HSE06 on r2SCAN geometries run on InAs (F-43m) with Sn on 3.7% of the In sites (6.6×10²⁰ cm⁻³), periodic array of neutral dopants, at the undoped r2SCAN+rVV10 lattice, no spin-orbit coupling (remark: not checked against measurements) finished: height of the Fermi level above the conduction band bottom for rigid-band doping of the pure crystal to the same free-electron density = 1.391 eV, Fermi-level DOS of the undoped crystal in the rigid-band approximation (RBA) at the same electron density n = 3.3e+21 per eV per cm³
DFT (r2SCAN) run on GaN:Sn (P6₃mc) with [Sn] = 9.2×10²⁰ cm⁻³ (2.08% of Ga sites), regularly spaced neutral dopants, constrained to the pristine r2SCAN cell, no SO coupling (remark: not checked against measurements) finished: Fermi energy above the conduction band edge for jellium doping of the pure host to the same electron density = 1.177 eV
TASK on r2SCAN geometries run on Ge-doped InAs (F-43m, 5.6×10²⁰ cm⁻³, 3.12% of In sites substituted), periodic dopant array, charge state q = 0, cell fixed to the undoped r2SCAN+rVV10 lattice, no SOC (remark: not checked against measurements; the sampled k-points may miss some valleys) finished: Fermi energy above the conduction band edge for jellium doping of the pure host to the same electron density = 1.258 eV
DFT (r2SCAN) run on As-substituted 3C-SiC (F-43m) at a doping level of 1.8×10²¹ atoms/cm³ (3.7% of Si lattice positions), regularly spaced neutral dopants, constrained to the pristine r2SCAN cell, no SO coupling (remark: not checked against measurements) finished: Fermi energy above the conduction band edge for jellium doping of the pure host to the same electron density = 0.712 eV